Calculated properties

1. Tl2Al(BO3)3 in C2/c: DD-r²SCANH with spin-orbit coupling theoretical bandgap 4.35 eV
2. K2NaAlAs2 in Ibam: DFT-HSE06 theoretical bandgap 1.95 eV